N4 Sc1 Ti3 (Pm-3m) (ε_biax = +1% in the (001) plane) was studied in GFN1-xTB (tight binding), where its ΔE vs. the undeformed cell equals 2.122 meV per atom and its average in-plane normal stress (+ tensile, − compressive) equals 2.936 GPa. Within PET-OMat-S (machine-learned potential), Ba1 O3 Ti1 (I4/m) (ε_biax = -1% in the (001) plane) is found to have a ΔE vs. the undeformed cell of 1.035 meV per atom and an average in-plane normal stress (+ tensile, − compressive) of -1.026 GPa. Cu2 La2 O6 Sr1 (I4/mmm) (-1% [100] uniaxial strain) was studied in SevenNet-l3i5 (machine-learned potential), where its ΔE vs. the undeformed cell equals 0.792 meV per atom and its axial stress under uniaxial loading (tensile positive) equals -1.888 GPa. Sc5Al2N7 (C2/m) (-1.5% biaxial strain in the (001) plane) was studied in GGA-PBEsol, where its ΔE vs. the undeformed cell equals 7.969 meV per atom and its average in-plane normal stress (+ tensile, − compressive) equals -7.893 GPa. Bi3 Ni4 Sb1 (P-6m2) (-3% [1-100] uniaxial strain) was studied in PET-MAD-S 1.6 (machine-learned potential), where its ΔE vs. the undeformed cell equals 5.956 meV per atom and its axial stress under uniaxial loading (tensile positive) equals -3.506 GPa. Within PET-OMAD-S (machine-learned potential), Mo1 N2 W1 (P3m1) (ε_biax = +1% in the (10-10) plane) is found to have a ΔE vs. the undeformed cell of 4.097 meV per atom and an average in-plane normal stress (+ tensile, − compressive) of 6.582 GPa. Ni2 S1 Sc2 Sn1 (R3m) (ε_biax = -2% in the (0001) plane) was studied in PET-OMat-S (machine-learned potential), where its ΔE vs. the undeformed cell equals 8.670 meV per atom and its average in-plane normal stress (+ tensile, − compressive) equals -4.069 GPa. Within Stillinger-Weber (force field), Hg2SSe (P-4m2) (+1% biaxial strain in the (001) plane) is found to have a ΔE vs. the undeformed cell of 1.167 meV per atom and an average in-plane normal stress (+ tensile, − compressive) of 0.690 GPa. Bi1 Li1 O6 Pb2 (R3) (ε_biax = -1% in the (0001) plane) was studied in PET-MAD-S 1.6 (machine-learned potential), where its ΔE vs. the undeformed cell equals 1.659 meV per atom and its average in-plane normal stress (+ tensile, − compressive) equals -1.885 GPa. Within SevenNet-l3i5 (machine-learned potential), Au3InBi (P2/m) (-2% biaxial strain in the (001) plane) is found to have a ΔE vs. the undeformed cell of 1.257 meV per atom and an average in-plane normal stress (+ tensile, − compressive) of -0.280 GPa. A sheet of WS2 (+1.5% biaxial strain in its plane) was studied in GGA-PBE, where its ΔE vs. the undeformed cell equals 7.377 meV per atom and its average in-plane stress σ2D (+ tensile, − compressive) equals 2.619 N/m. O2 Zr1 (P4_2/nmc) (+1.5% [110] uniaxial strain) was studied in PET-OMAD-S (machine-learned potential), where its ΔE vs. the undeformed cell equals 3.121 meV per atom and its axial stress under uniaxial loading (tensile positive) equals 5.995 GPa. Within SevenNet-l3i5+D3(BJ) (machine-learned potential), Ga1 In3 Se2 Te2 (P3m1) (+1.6% [11-20] uniaxial strain) is found to have a ΔE vs. the undeformed cell of 0.778 meV per atom and an axial stress under uniaxial loading (tensile positive) of 0.496 GPa. Within GGA-PBEsol, bcc Fe (Im-3m) (+0.75% [110] uniaxial strain) (remark: doubtful) is found to have a ΔE vs. the undeformed cell of 0.347 meV per atom. Within GGA-PBEsol, Co3 Rh3 Ru2 (P3m1) (ε_biax = +2% in the (0001) plane) (remark: doubtful) is found to have a ΔE vs. the undeformed cell of 16.55 meV per atom. Within PET-OMat-S (machine-learned potential), Ag5 In3 Sb4 (Pmm2) (+3.6% [001]/[010] shear strain) is found to have a ΔE vs. the undeformed cell of 1.411 meV per atom and a shear component of the stress tensor of 0.472 GPa. Ag2 Co1 Cu2 (R3m) (ε_biax = +1.5% in the (0001) plane, all other strains zero) was studied in GGA-PBEsol (remark: doubtful), where its ΔE vs. the undeformed cell equals 6.196 meV per atom. Within PET-OMat-S (machine-learned potential), Ge4Si (C2/m) (-1.6% biaxial strain in the (100) plane) is found to have a ΔE vs. the undeformed cell of 5.504 meV per atom and an average in-plane normal stress (+ tensile, − compressive) of -2.421 GPa. Within PET-OMAD-S (machine-learned potential), Hf2VC3 (C2/m) (-1% uniaxial strain along [010]) is found to have a ΔE vs. the undeformed cell of 1.483 meV per atom and an axial stress under uniaxial loading (tensile positive) of -4.272 GPa. Within PBE+D2, a 2D slab of S1 Sb2 Te2 (strained +1.5% along both in-plane axes) is found to have a ΔE vs. the undeformed cell of 3.733 meV per atom and an average in-plane stress σ2D (+ tensile, − compressive) of 1.318 N/m. Within PET-OMat-S (machine-learned potential), Ge1 Hf1 O4 (I4_1/a) (-1% [100] uniaxial strain) is found to have a ΔE vs. the undeformed cell of 1.064 meV per atom and an axial stress under uniaxial loading (tensile positive) of -3.156 GPa. Within PET-OMAD-S (machine-learned potential), Ge2 Nb1 Si2 Ti3 (Pmmm) (-2% [001] uniaxial strain) is found to have a ΔE vs. the undeformed cell of 1.899 meV per atom and an axial stress under uniaxial loading (tensile positive) of -1.560 GPa. Within GGA-PBE, Mo1 O9 W2 (Cmmm) (+3% uniaxial deformation along [001], cell otherwise fixed) is found to have a ΔE vs. the undeformed cell of 20.01 meV per atom and an axial stress under uniaxial loading (tensile positive) of 15.17 GPa. C1 Fe2 In2 Se1 (P4mm) (ε_biax = -0.8% in the (001) plane) was studied in PET-OMat-S (machine-learned potential), where its ΔE vs. the undeformed cell equals 1.390 meV per atom and its average in-plane normal stress (+ tensile, − compressive) equals -1.511 GPa. Ag1 Al2 Cu1 (P2/m) (ε_biax = +2.4% in the (001) plane) was studied in PET-OMAD-S (machine-learned potential), where its ΔE vs. the undeformed cell equals 7.993 meV per atom and its average in-plane normal stress (+ tensile, − compressive) equals 3.338 GPa. Within PET-MAD-S 1.6 (machine-learned potential), Ga1 La1 O3 (Imma) (ε_biax = -1.6% in the (010) plane) is found to have a ΔE vs. the undeformed cell of 6.133 meV per atom and an average in-plane normal stress (+ tensile, − compressive) of -5.316 GPa. Within SevenNet-0 (machine-learned potential), As1 In3 P2 (P3m1) (ε_biax = -1% in the (0001) plane) is found to have a ΔE vs. the undeformed cell of 1.878 meV per atom and an average in-plane normal stress (+ tensile, − compressive) of -1.098 GPa. Within Stillinger-Weber (force field), Cd1 Hg2 Te3 (Imm2) (ε_biax = +2.4% in the (001) plane, all other strains zero) is found to have a ΔE vs. the undeformed cell of 10.87 meV per atom and an average in-plane normal stress (+ tensile, − compressive) of 2.055 GPa. Within GGA-PBE, Br2 Ca1 I1 Rb1 (Pmma) (-1.2% [001] uniaxial strain) is found to have a ΔE vs. the undeformed cell of 0.388 meV per atom and an axial stress under uniaxial loading (tensile positive) of -0.237 GPa. Be3 La2 P4 (P-6m2) (ε_biax = -0.75% in the (0001) plane) was studied in GGA-PBE, where its ΔE vs. the undeformed cell equals 1.370 meV per atom and its average in-plane normal stress (+ tensile, − compressive) equals -1.246 GPa. B4 Co2 Mo1 (Immm) (ε_biax = +3% in the (010) plane, all other strains zero) was studied in PET-MAD-S 1.6 (machine-learned potential), where its ΔE vs. the undeformed cell equals 29.82 meV per atom and its average in-plane normal stress (+ tensile, − compressive) equals 18.55 GPa. Within GGA-PBE, O3 Sr1 Zr1 (Imma) (ε_biax = -1.6% in the (001) plane) is found to have a ΔE vs. the undeformed cell of 6.546 meV per atom and an average in-plane normal stress (+ tensile, − compressive) of -4.585 GPa.